Simulation summary

V10SrO15(101) surface (#64)
functional: r2SCAN+U
remark: with the H2O split
adsorption energy E_ads of H2O on a surface metal or metalloid cation: -2.29 eV
relative energy of adsorption ΔE_ad(H2O) − ΔE_ad(NH3) at a surface metal or metalloid ion: -0.77 eV

L21 AlVNi2
functional: DFT-PBEsol
shear modulus: 59 GPa
E-modulus: 162 GPa

VTa2C3 (#12)
functional: DFT (r2SCAN)
shear modulus: 219 GPa
E-modulus: 527 GPa

La6CoPb2 (Amm2), (051) surface
functional: DFT (r2SCAN)
surface energy σ: 0.8 J/m²

NaTbSi2O6 (P-1), (02-1) surface
functional: DFT (r2SCAN)
remark: perhaps lowered by a distortion
surface energy σ: 1.3 J/m²

Ta4GeB(112) surface (#125)
functional: DFT (r2SCAN)
surface energy σ: 2.7 J/m²

B20 AlPd
functional: DFT (r2SCAN)
E_f: -0.9 eV atom⁻¹
measured: AlPd (phase not stated): formation enthalpy -39 kcal/mol, or -0.846 eV/atom (298 K)

ordered W0.5Mo0.5O2 (#2)
functional: hybrid DFT (HSE06)
theoretical VBM–CBM gap: 0.0 eV